First-principles data

formula  case  functional  remark  electron affinity [eV]
Bi5SbTe9  sheet  DFT-LDA  -  4.66
PdPtSe2S2  2D sheet, uniaxial ε = +0.75% along the shortest lattice translation  SCAN  -  4.10
Ti2MoS4Se2  sheet  HSE06 hybrid DFT  doubtful  6.05
Pb2SSe  2D sheet, in the Sn2SSe lattice  HSE06@PBE  doubtful: the k-points may have missed a band edge, or a crossing of bands  3.49
SnBiSbTe4  2D sheet  DFT-LDA  -  4.51
tungsten ditelluride (WTe2)  2D sheet  DFT (PBEsol)  -  3.52
tin disulfide (SnS2)  2D sheet, εxx = +1.6%, other strain components zero, x ∥ shortest lattice vector  DFT (PBE)  -  5.36
bismuth telluride (Bi2Te3)  2D sheet  HSE06 hybrid DFT  -  4.48
SiPH6F  2D sheet  PBE+D3  doubtful  1.88
AsSb3Se3Te3  2D sheet  DFT (PBEsol)  doubtful  4.77
BiSbSe2Te  2D sheet, in-plane εxx = εyy = +2%  PBE0@PBE  -  4.60
W2MoS5Se  2D sheet, uniaxial ε = +0.5% along the shortest lattice translation  DFT (PBE)  doubtful  4.08
Fe2SbPSe6  2D sheet, in the Mn2SbPSe6 lattice  r2SCAN meta-GGA  doubtful  4.07
MoSeTe  2D sheet, εxx = +3%, other strain components zero, x ∥ shortest lattice vector  DFT (PBE)  doubtful  3.71
SnSb2Te4  sheet  HSE06@PBE  -  4.02
SnBiSbSe4  2D sheet  SCAN  doubtful  4.93
Bi4S3Te3  sheet, +3% uniaxial strain in its plane, at right angles to a shortest lattice vector, other dimensions held  DFT (PBEsol)  doubtful  4.57
gallium selenide (GaSe)  2D sheet, uniaxial ε = +0.5% along the shortest lattice translation  HSE06@PBE  -  3.49
WMoO6  2D sheet, in-plane εxx = εyy = -1.5%  LAK  doubtful  7.77
Mo2SeTe3  2D sheet  DFT (PBE)  doubtful  3.95
BiSb3Te6  2D sheet  HSEsol  -  4.47
W3SSe5  2D sheet  DFT (PBEsol)  doubtful  3.40
Hf3ZrSe8  2D sheet, in-plane εxx = εyy = +0.75%  WC  -  5.12
BiSbS3  sheet, +0.8% biaxial strain in its plane  DFT (PBEsol)  doubtful  5.38
GeSb2Se2Te2  2D sheet  HSE06 hybrid DFT  doubtful  5.23
gallium(II) sulfide (GaS)  2D sheet, uniaxial ε = +0.8% along the shortest lattice translation  HSE06@PBE  -  3.30
SnPtSe4  sheet, -1% biaxial strain in its plane  DFT (PBEsol)  -  4.62
MoSSe  2D sheet, uniaxial ΔL/L0 = +2% along the in-plane direction orthogonal to a shortest lattice vector  DFT (PBE)  doubtful  4.41
Zr2As2ClBr  2D sheet  DFT (PBE)  doubtful  3.90
Ga4TeSe2S  2D sheet  WC  doubtful  3.91
In4TeSe2S  2D sheet  DFT-LDA  doubtful  4.50
SnGeSSe3  2D sheet  r2SCAN meta-GGA  doubtful  5.71